When Bi2Au3Cs3 in R-3m is calculated with phonons at Γ and the response to a field (r²SCAN+rVV10), the effective PO phonon energy ħω_PO is 6 meV.

When SiHI in P2_1/m (temperature: 300, carriers: holes, doping: 19) is calculated with phonons at Γ and the response to a field (r²SCAN+D4), the effective PO phonon energy ħω_PO is 7 meV.